Simulation summary

## iodine transfer to the surface (TiI4* → TiI3* + I*) on Si-terminated C54-TiSi2(111) with an initial Cl adatom density of 10.3 nm⁻², cell cross-section 1.36 nm^2
optB88-vdW//rev-vdW-DF2 results
remark: the same calculation in rev-vdW-DF2 missed its lab check on clean surfaces' barriers; the layer has a lower arrangement that the search missed; the surface itself rearranges; counts from the reactant's rearranged layer; the top may be too high, as its layer is in a higher form than the reactant's; may include a further rebuilding of the surface; it binds differently on the clean surface; the clean surface's value is doubtful
energy of the transition state less that on the clean surface, both relative to the gas: 2.00 eV

## fcc Ir [Fm-3m], Cu migration by the vacancy mechanism, path: the lowest for long-range travel, on Ir's site, paired with a vacancy of Ir
RPBE results
remark: a rival form or path lies close; the same calculation in PBEsol missed its lab check
migration volume (positive if pressure raises the barrier): 2.3 Å³
slope of the migration barrier with tensile biaxial strain in the (111) plane (minimum over orientations): -118 meV/%
slope of the migration barrier with tensile biaxial strain in the (111) plane (maximum over orientations): -47 meV/%
slope of the migration barrier with tensile strain under uniaxial stress along [100] (minimum over orientations): -133 meV/%
slope of the migration barrier with tensile strain under uniaxial stress along [100] (maximum over orientations): 34 meV/%

## single Zn atom on freestanding 1T-PtSe2 monolayer with one Se vacancy in the top Se layer
rev-vdW-DF2 on r2SCAN+rVV10 geometries results
remark: not checked against measurements; assumes that the spin changes freely
barrier to pass through the sheet from where it lands (from above): 1.44 eV
barrier to pass through the sheet from where it lands (from below): 0.76 eV

## Al(CH3)* + H* → Al* + CH4* on Al/Rh-terminated RhAl(110)
harmonic transition-state theory on rev-vdW-DF2 results
remark: this method missed its lab check on barriers
log10 of the forward rate constant in s⁻¹ (200 °C, per site at unit coverages): -7.5
log10 of the forward rate constant in s⁻¹ (300 °C, per site at unit coverages): -3.9
log10 of the forward rate constant in s⁻¹ (400 °C, per site at unit coverages): -1.5
log10 of the backward rate constant in s⁻¹ (300 °C, per site at unit coverages): 1.6

## the gas-phase reaction Ru(Me-amd)2(CO)2 → Ru(Me-amd)(CO)2 + Me-amd, Me-amd: N,N'-dimethylacetamidinate
r2SCAN+rVV10//PBE0-D3(BJ) results
remark: not checked against measurements
reaction enthalpy at 298 K: 295.1 kJ/mol

## CH2CCHC(ads) → CH2CCC(ads) + H(ads) on NiSi(111) with mixed Ni/Si termination
rev-vdW-DF2 results
remark: not checked against measurements
reaction energy (each species adsorbed separately): -0.20 eV

## H-terminated Si(001)-(2×1) except at the reaction site, reaction SiH3CH3(g) → SiH3* + CH3* (dissociative adsorption) at the two atoms of one dimer (bare Ge and bare Ge), periodic surface cell, 2.36 nm²
transition-state theory on rev-vdW-DF2//r2SCAN+rVV10 results
remark: r2SCAN+rVV10 missed its lab check on barriers
log10 of the rate of crossing the barrier in s⁻¹ (from the gas at 1 Torr, per free site, 400 °C): -6.3
log10 of the rate of crossing the barrier in s⁻¹ (from the gas at 1 Torr, per free site, 600 °C): -4.4
log10 of the rate of crossing the barrier in s⁻¹ (from the gas at 1 Torr, per free site, 800 °C): -3.1
log10 of the rate of crossing the barrier in s⁻¹ (from the gas at 1 Torr, per free site, 1000 °C): -2.2
log10 of the rate constant of crossing the barrier in s⁻¹ (from the adsorbed state, 400 °C): 1.4
log10 of the rate constant of crossing the barrier in s⁻¹ (from the adsorbed state, 600 °C): 3.9

## gaseous AlMe(SiMe3), name: methyl(trimethylsilyl)aluminium
ωB97M-V//ωB97X-D3(BJ) results
Al 3p share of the extra electron's orbital in the relaxed anion: 47 %
Al 3s share of the extra electron's orbital in the relaxed anion: 26 %
Si 3p share of the extra electron's orbital in the relaxed anion: 6 %
C 2p share of the extra electron's orbital in the relaxed anion: 6 %
H 1s share of the extra electron's orbital in the relaxed anion: 4 %
share of the extra electron's orbital in the relaxed anion that lies outside the free atoms' occupied shells: 6 %

## Si–N bond cleavage by HF together with H3O⁺ in the silicon nitride cluster model SiH(OH)2-NHSiH3 in aqueous solution, 1 M pre-complexed etchant, +3 explicit H2O, associative route
ωB97M-V/SMD//B3LYP-D4 results
remark: this method missed its lab check
electronic energy of the reactant complex relative to the separated reactants: -55.5 kJ/mol
electronic energy of the first transition state relative to the separated reactants (Si-F forms and H transfer): -47.5 kJ/mol
electronic energy of the intermediate relative to the separated reactants (adduct): -109.2 kJ/mol
electronic energy of the second transition state relative to the separated reactants (Si-N breaks): -89.5 kJ/mol
electronic energy of the product complex relative to the separated reactants: -141.2 kJ/mol

## InP [F-43m], 30° Shockley partial, Burgers vector 1/6⟨112⟩, line along ⟨110⟩, glide plane (111), core structure: glide set, unreconstructed, dipole array with cores 20 Å apart
r2SCAN results
remark: not checked against measurements
lowest change in an atom's Voronoi volume from the bulk (at the In core): -2.3 %
highest change in an atom's Voronoi volume from the bulk (at the In core): 16.1 %

## hydrogenated amorphous silicon (a-Si:H) containing 10% hydrogen (H12Si108 supercell), one CH4 molecule
r2SCAN on r2SCAN+rVV10 geometries results
remark: not checked against measurements; a learned potential made the glass
solution energy at the lowest site (from the free gas, negative if bound, median over 5 cells): 0.33 eV

## fluorinated wurtzite ZnO(10-10), with 11.9 F per nm², reaction Zn(CO)* + CO(g) → Zn(CO)2* at a top Zn atom (originally bonded to 4 F and 1 O), 1.34 nm² cell
RPBE//r2SCAN+rVV10 results
remark: not checked against measurements; a state may be metastable; the surface is metastable, as it has a lower form
reaction energy of the ligand's uptake: 0.35 eV

## the reaction Mo(acac)3(g) + 9/4 Zn(C2H5)2(g) → Mo(s) + 9/4 Zn(g) + 9/4 CHCCCH(g) + 9/2 C2H4(g) + 6 CO(g) + 21/2 H2(g), acac: acetylacetonate
ωB97M(2) with measured sublimation enthalpies results
remark: the same calculation in ωB97M-V missed its lab check
reaction enthalpy at 298 K: 21.54 eV

## In-Ga-Zn oxide (amorphous, 2:1:3 metal atomic ratio), O atom (of a hydroxyl; neighbours Zn at 2.01 Å (which has 4 O), Ga at 2.19 Å (5 O), In at 2.21 Å (6 O); H at 0.980 Å; 0.98 Å from the defect) at interstitial H (charge +1; as a hydroxyl; nearest metals Zn at 2.3 Å, In at 2.3 Å, Zn at 2.4 Å, Ga at 2.7 Å and Zn at 3.0 Å)
LAK on r2SCAN geometries results
remark: such values missed their lab check; a learned potential made the glass
quadrupole coupling C_Q of ¹⁷O: -5.32 MHz
field-gradient asymmetry η: 0.39

## clean (100) surface of copper, N atom (in C2H6N; bonded to 2 C, and to 2 Cu of the surface) of the adsorbed product of the step SiMe3(NMe2) → SiMe3* + NMe2*, adsorbed at an areal density of 0.99/nm²
r2SCAN ΔSCF on r2SCAN+rVV10 geometries results
remark: its lab check passed, but had no case like this; the product may have lower forms
core-level N 1s binding energy (from the Fermi level, calibrated to one measured line): 397.73 eV

## gaseous AlMe2(SiMe3), name: dimethyl(trimethylsilyl)aluminium
ωB97M-V//ωB97X-D3(BJ) results
Al 3p share of the extra electron's orbital in the relaxed anion: 63 %
Al 3s share of the extra electron's orbital in the relaxed anion: 11 %
H 1s share of the extra electron's orbital in the relaxed anion: 6 %
C 2p share of the extra electron's orbital in the relaxed anion: 4 %
share of the extra electron's orbital in the relaxed anion that lies outside the free atoms' occupied shells: 9 %
root-mean-square radius of the extra electron's orbital in the relaxed anion: 2.4 Å

## ZnInGaO4 [R3m], Au on In's site
r2SCAN results
Bader charge of the Au atom (defect charge +2): 1.68 e
Bader charge of the Au atom (defect charge +1): 1.43 e
Bader charge of the Au atom (defect charge 0): 1.20 e
Bader charge of the Au atom (defect charge -1): 0.86 e

## AlN, layered hexagonal, buckling suppressed by constraint, Lu dopant on 33.3% of cation sites, zero external stress, random alloy modelled by one Al32Lu16N48 SQS
HSE06 on r2SCAN+rVV10 geometries results
remark: this method missed its lab check
computed band gap (counting any defect levels): 2.7 eV

## gas-phase reaction Hf(N(CH3)2)3Cp + SiH3OH → Hf(N(CH3)2)2(OSiH3)Cp + HN(CH3)2, second reactant: a molecular model of a lone silanol, in its smallest model; surface modeled: silica
r2SCAN-D4//ωB97X-D3(BJ) results
remark: not checked against measurements
activation enthalpy at 298 K (from separated reactants, singlet path): -29.9 kJ/mol

## the third intermediate in the aqueous cleavage of the Ga-O bond of Ga(OH)2(H2O)-OSi(OH)3 (a cluster model of a silicate of Ga) by HF2⁻, 3 further explicit waters, etchant at 1 mol/L, a path on which the metal first binds the new group; at this point: with the bond whole and a new group other than water on the metal
ωB97M-V/SMD//B3LYP-D4 results
Ga-O Wiberg bond order (bond to the leaving group): 0.28
intrinsic atomic orbital charge on the central Ga: 1.38 e
intrinsic atomic orbital charge on the leaving O: -0.87 e

## cyclo[CH2CH2CH2CHCH] adsorbed on Mo/Si-terminated tetragonal MoSi2(110)
detailed balance with unit sticking on optB88-vdW//rev-vdW-DF2 results
remark: the same calculation in rev-vdW-DF2 missed its lab check on binding energies
log10 of the desorption rate constant in s⁻¹ (200 °C): 6.4
log10 of the desorption rate constant in s⁻¹ (300 °C): 8.5
log10 of the desorption rate constant in s⁻¹ (400 °C): 9.9

## single strontium atom on free-standing graphene with a divacancy whose 4 rim carbons each carry one H
RPBE on r2SCAN+rVV10 geometries results
remark: the same calculation in r2SCAN+rVV10 missed its lab check
binding energy (at its deepest site, against the free atom, positive if bound): 0.69 eV
energy relative to the free atom (at the transition state for passing through): 2.38 eV
energy relative to an adatom on the pristine sheet (at its deepest site): -0.33 eV
energy relative to an adatom on the pristine sheet (at the transition state for passing through): 2.74 eV

## surface reaction SiHN(C(CH3)(NCH3))(CH3)(ads) → Me-amd(ads) + SiH(ads) on Ru(0001), Me-amd: N,N'-dimethylacetamidinate
RPBE//rev-vdW-DF2 results
activation barrier from the adsorbed reactant: 0.08 eV

## Ge(SiH3)F2-H(aq), before reaction begins at the bond denoted by the dash
B3LYP-D4/C-PCM results
Ge-H distance (bond to the leaving group): 1.532 Å

## CsCl-type RuSi(110) slab with one W-for-Si substitution 4.2 Å below its Ru/Si-terminated surface
r2SCAN+rVV10 on rescaled rev-vdW-DF2 geometries results
remark: the same calculation in rev-vdW-DF2 missed its lab check on pure metals
substitution energy (W taken from solid W, Si returned to solid Si): 2.25 eV

## bare tungsten(110), reaction Mo(NMe2)4 → C8H23MoN4* + H* (by C-H scission; Mo(NMe2)4 = tetrakis(dimethylamido)molybdenum) at a full inhibitor layer of bis(dimethylamino)dimethylsilane (bound by SiMe2(NMe2)2 → SiC4H12N* + C2H6N*; 1.3 per nm²), simulation cell cross-section 1.48 nm²
r2SCAN+rVV10 results
reacting C-H distance at the transition state: 1.73 Å
reacting H-W distance at the transition state: 1.92 Å
reacting C-W distance at the transition state: 2.66 Å

## gas-phase ion-pair formation e⁻ + GaMe(NH2) → Ga(NH2)⁺ + CH3⁻ + e⁻
r2SCAN-D4//ωB97X-D3(BJ) results
remark: not checked against measurements
thermochemical threshold energy at 0 K: 9.76 eV

## one fluorine atom introduced into the amorphous TiN structure, single cell, lowest-energy site, Ti neighbors at 2.06, 2.12 and 2.20 Å, no ZPE
RPBE on rescaled r2SCAN geometries results
remark: not checked against measurements; a learned potential made the glass
solution energy at the most stable site (per atom, from F2 gas): -3.42 eV

## [WF6]⁻ anion in water, S = 1/2 state in an octahedral environment
B3LYP-D4/C-PCM with no outer waters results
zero-point energy: 27.6 kJ/mol
harmonic wavenumber of the symmetric stretch of the bonds to W: 668 cm-1
coordination number of W: 6

## Si(SiH3)F2-SiH3 + OH⁻ + N(CH3)4⁺ (aqueous Si–Si cleavage, Si cluster model), 1 M pre-complexed etchant, +3 explicit H2O, associative route
LC-ωPBE-D3(BJ)/SMD//B3LYP-D4 results
remark: this method missed its lab check; in ωB97M-V/SMD it lies below a neighboring minimum, so is no barrier from that side
Gibbs energy of the first transition state relative to the separated reactants (Si-O forms and 2 H transfers, 25 °C): 19.3 kJ/mol

## GeSi3 [P-4m2], interstitial cobalt atom (Co_{i}), atomically ordered alloy
DD-RSH-CAM results
remark: a lower state may be missing; a further charge may be stable; this method missed its lab check
highest stable charge: 1 e
lowest stable charge: 0.00 e

## single gas-phase pair of neutral In and La atoms, lowest-energy state found, zero impact parameter, as a function of c.m. collision energy
scalar-relativistic Hartree-Fock results
remark: not checked against measurements
distance of closest approach (at 1000 eV): 0.740 Å
distance of closest approach (at 3000 eV): 0.533 Å